Simulation summary

| Formula | Symmetry | Theory | Remark | Result | experimental value |
|---|---|---|---|---|---|
| zinc-blende CdTe | - | Boltzmann equation in r²SCAN+rVV10 | - | coherence fraction κ_C/(κ_P + κ_C) at 300 K from r2SCAN BTE calculations 1.59 %; max-to-min anisotropy ratio of the phonon thermal conductivity at 300 K from r²SCAN BTE calculations 1.00; lattice thermal conductivity along the least conductive direction at 300 K (BTE, r2SCAN) 5.58 W/(m·K); mean relative phonon linewidth at 300 K (BTE, r2SCAN) 2.70 %; average lattice thermal conductivity at 300 K from the Boltzmann transport equation with r2SCAN 5.58 W/(m·K) | thermal conductivity 0.06 W/(cm K) (298 K, approximate value) |
| hexagonal scandium aluminum carbide (ScAl3C3) | No. 194 | HSE06, of the electrons alone, at long wavelengths | - | double refraction 0.177; n 3.007 | - |
| KNaTiO3 | C2/c | HSE06, of the electrons alone, at long wavelengths | - | double refraction 0.199; n 1.718 | - |
| monoclinic magnesium niobium oxide (Mg2Nb2O7) | No. 12 | r²SCAN | without LO-TO splitting | top zone-centre optical mode 923 cm-1 | - |